First-principles data

DFT (LDA) predicts that a neutral Si-on-Sn antisite (site 1 of 2) in Sn3Si5 [P-4m2] (32-atom cell, Sn-rich) (remark: doubtful: it includes the strain energy of another functional's geometry) has a defect formation enthalpy ΔH_f of -0.26 eV.

PET-OMat-S (machine-learned potential) predicts that a neutral gallium-site vacancy in GaTa₅Si₂ [#140] (32-atom cell, from the pure elements) has a defect formation enthalpy ΔH_f of 3.39 eV.

MACE-MPA-0 (machine-learned potential) predicts that a neutral Sb vacancy in Sn3Sb4 [P-43m] (28-atom cell, Sb-rich) has a defect formation enthalpy ΔH_f of -0.26 eV.

DFT-HSE06 predicts that a neutral gold-site vacancy (site 4 of 7) in InAu₁₄Pd [#38] (32-atom cell, from the pure elements) (remark: doubtful: it includes the strain energy of another functional's geometry) has a defect formation enthalpy ΔH_f of 0.47 eV.

DFT (LDA) predicts that a neutral Na interstitial in CsNaTlBi [R3m] (32-atom cell, from the pure elements) (remark: doubtful: it includes the strain energy of another functional's geometry) has a defect formation enthalpy ΔH_f of 0.07 eV.

PET-OMAD-S (machine-learned potential) predicts that a neutral Ir-on-W antisite in WIr7 [Fm-3m] (32-atom cell, W-rich) has a defect formation enthalpy ΔH_f of 1.12 eV.

r2SCAN+D3(BJ)-ATM predicts that a neutral oxygen interstitial in ordered Ba₀.₇₅Ca₀.₂₅Te [#65] (32-atom cell, from the pure elements) (remark: doubtful: it includes the strain energy of another functional's geometry) has a defect formation enthalpy ΔH_f of -1.39 eV.

DFT-HSE06 gives neutral antisite magnesium on the scandium sublattice in Sn₂Pd₄ScMg [#166] (32-atom cell, from the pure elements) (remark: doubtful: it includes the strain energy of another functional's geometry) a defect formation enthalpy ΔH_f of 0.86 eV.

DFT-r2SCAN gives a neutral phosphorus-site vacancy in SnCa₄P [#123] (24-atom cell, from the pure elements) a defect formation enthalpy ΔH_f of 4.38 eV.

DFT-PBEsol predicts that a neutral indium-site vacancy in ordered In₀.₅Al₀.₅Sb [#115] (32-atom cell, from the pure elements) has a defect formation enthalpy ΔH_f of 2.16 eV.

MACE-MPA-0 (machine-learned potential) predicts that neutral antisite palladium on the gold sublattice in Au₂Pd₇ [#162] (27-atom cell, Au-rich) has a defect formation enthalpy ΔH_f of 0.18 eV.

DFT-r2SCAN predicts that a neutral arsenic-site vacancy (site 1 of 5) in Al₆GaP₂As₅ [#44] (28-atom cell, from the pure elements) has a defect formation enthalpy ΔH_f of 4.24 eV.

DFT-HSE06 gives a neutral H interstitial in AgSnSb [F-43m] (24-atom cell, from the pure elements) (remark: doubtful: it includes the strain energy of another functional's geometry) a defect formation enthalpy ΔH_f of 1.11 eV.

PET-OMAD-S (machine-learned potential) gives a neutral Ge-on-Al antisite in BaAlGe [P63/mmc] (48-atom cell, from the pure elements) a defect formation enthalpy ΔH_f of -0.16 eV.

DFT-PBEsol gives a neutral chromium-site vacancy in Co₇Cr [#225] (32-atom cell, Cr-rich) (remark: doubtful) a defect formation enthalpy ΔH_f of 1.76 eV.

PET-OMAD-S (machine-learned potential) predicts that neutral antisite indium on the bismuth sublattice in BiIn [#87] (24-atom cell, In-rich) has a defect formation enthalpy ΔH_f of 0.15 eV.

SCAN+rVV10 predicts that neutral antisite hafnium on the gallium sublattice (site 3 of 3) in Ga₂Hf [#65] (36-atom cell, Hf-rich) (remark: doubtful: it includes the strain energy of another functional's geometry) has a defect formation enthalpy ΔH_f of 0.29 eV.

DFT-HSE06 predicts that a neutral rhodium-site vacancy in Cu₄Rh [#87] (30-atom cell, Rh-rich) (remark: doubtful: it includes the strain energy of another functional's geometry) has a defect formation enthalpy ΔH_f of 0.61 eV.

rVV10 gives neutral antisite lead on the strontium sublattice in Pb₂SrO₂Cl₂ [#12] (28-atom cell, from the pure elements) a defect formation enthalpy ΔH_f of 3.98 eV.

DFT (LDA) gives a neutral molybdenum-site vacancy in MoZrO₄ [#65] (24-atom cell, from the pure elements) (remark: doubtful: it includes the strain energy of another functional's geometry) a defect formation enthalpy ΔH_f of 1.38 eV.

DFT-HSE06 gives a neutral platinum-site vacancy (4-fold site) in Pt₆LaGe₃Si [#187] (33-atom cell, from the pure elements) (remark: doubtful: it includes the strain energy of another functional's geometry) a defect formation enthalpy ΔH_f of 1.46 eV.

DFT-HSE06 gives neutral antisite tellurium on the tin sublattice (site 1 of 2) in Sn₃PbTe₄ [#65] (32-atom cell, from the pure elements) (remark: doubtful: it includes the strain energy of another functional's geometry) a defect formation enthalpy ΔH_f of 1.85 eV.

DFT-r2SCAN predicts that neutral antisite silicon on the nickel sublattice (site 3 of 4) in Ni₉TaSi₂ [#123] (48-atom cell, from the pure elements) has a defect formation enthalpy ΔH_f of 0.60 eV.

r2SCAN+SOC gives a neutral Pd-on-Sn antisite in YPd5Sn [P4/mmm] (28-atom cell, from the pure elements) a defect formation enthalpy ΔH_f of 2.82 eV.